formula  system  functional  remark  result
amorphous In-Ga-Zn oxide (In:Ga:Zn = 4:1:1)  O atom (of those within 4 Å) whose 1s level changes most at an O vacancy (charge +2)  r²SCAN with half a core hole  such values missed their lab check; a learned potential made the glass; some sites include a lasting rearrangement of the glass  centroid of the O K-edge absorption (over 528 to 548 eV, with 1 eV broadening, calibrated to ZnO's measured peak, mean over the 3 sites where it's bonded to 2 In, 1 Ga and 1 Zn) 538.54 eV; centroid of the O K-edge absorption (over 528 to 548 eV, with 1 eV broadening, calibrated to ZnO's measured peak, mean over the 3 sites where it's bonded to 3 In) 538.21 eV; shift of the onset of the O K-edge absorption (relative to the same atom without the defect, mean over 16 sites) -0.35 eV; shift of the onset of the O K-edge absorption (relative to the same atom without the defect, lowest of 16 sites) -1.23 eV; shift of the onset of the O K-edge absorption (relative to the same atom without the defect, highest of 16 sites) 0.36 eV; scatter (1σ) of the shift of the onset of the O K-edge absorption (over 16 sites) 0.40 eV
amorphous In-Ga-Zn-O (In:Ga:Zn = 2:1:2)  O atom (of those within 4 Å) whose 1s level changes most at an O vacancy (charge +2)  r²SCAN with half a core hole  such values missed their lab check; a learned potential made the glass; some sites include a lasting rearrangement of the glass  centroid of the O K-edge absorption (over 528 to 548 eV, with 1 eV broadening, calibrated to ZnO's measured peak, highest of 16 sites) 539.18 eV; scatter (1σ) of the centroid of the O K-edge absorption (over 16 sites) 0.30 eV; shift of the onset of the O K-edge absorption (relative to the same atom without the defect, mean over 16 sites) -0.30 eV; shift of the onset of the O K-edge absorption (relative to the same atom without the defect, lowest of 16 sites) -1.78 eV; shift of the onset of the O K-edge absorption (relative to the same atom without the defect, highest of 16 sites) 0.22 eV; scatter (1σ) of the shift of the onset of the O K-edge absorption (over 16 sites) 0.52 eV
amorphous In-Ga-Zn-O (In:Ga:Zn = 3:1:1)  hydroxyl's O at interstitial H (charge +1)  r²SCAN with a full core hole  such values missed their lab check; a learned potential made the glass; some sites include a lasting rearrangement of the glass  centroid of the O K-edge absorption (over 528 to 548 eV, with 1 eV broadening, calibrated to ZnO's measured peak, highest of 16 sites) 539.57 eV; scatter (1σ) of the centroid of the O K-edge absorption (over 16 sites) 0.23 eV; shift of the onset of the O K-edge absorption (relative to the same atom without the defect, mean over 16 sites) 1.91 eV; shift of the onset of the O K-edge absorption (relative to the same atom without the defect, lowest of 16 sites) 0.93 eV; shift of the onset of the O K-edge absorption (relative to the same atom without the defect, highest of 16 sites) 2.43 eV; scatter (1σ) of the shift of the onset of the O K-edge absorption (over 16 sites) 0.39 eV
amorphous In-Ga-Zn-O (In:Ga:Zn = 4:2:3)  O atom (of those within 4 Å) whose 1s level changes most at an O vacancy (charge +2)  r²SCAN with a full core hole  such values missed their lab check; a learned potential made the glass; some sites aren't minima in HSE06; some sites include a lasting rearrangement of the glass  centroid of the O K-edge absorption (over 528 to 548 eV, with 1 eV broadening, calibrated to ZnO's measured peak, highest of 16 sites) 539.00 eV; scatter (1σ) of the centroid of the O K-edge absorption (over 16 sites) 0.32 eV; shift of the onset of the O K-edge absorption (relative to the same atom without the defect, mean over 16 sites) -0.06 eV; shift of the onset of the O K-edge absorption (relative to the same atom without the defect, lowest of 16 sites) -0.89 eV; shift of the onset of the O K-edge absorption (relative to the same atom without the defect, highest of 16 sites) 0.83 eV; scatter (1σ) of the shift of the onset of the O K-edge absorption (over 16 sites) 0.45 eV